When tantalum on the silicon site (Ta_Si) in 4H-silicon carbide (4H polytype, charge -1, spin 1, on the quasi-cubic site of Si, about C3v symmetry, nucleus: C with 4 Si at 1.88 Å, 4.22 Å from the atom with the most spin, mean of 6 alike) is calculated with HSE06, the principal ¹³C hyperfine coupling constant of smallest magnitude is 6.76 MHz, the intermediate-magnitude principal value of the ¹³C hyperfine tensor is 7.01 MHz, the A(¹³C) principal value (largest in magnitude) is 8.31 MHz and the core-polarization contribution to the ¹³C isotropic hyperfine coupling constant is -0.20 MHz.